Computed values

Compound, Space group, Functional, Formation energy per atom [eV per atom]
ordered Mg0.75Cd0.25Sb2, "P1, triclinic", r²SCAN+rVV10, -0.14